Simulation summary

fluorite-type BaCl2 / r2SCAN+rVV10 / root-mean-square displacement of Ba along one axis at 0 K 0.042 Å / root-mean-square displacement of Cl along one axis at 0 K 0.061 Å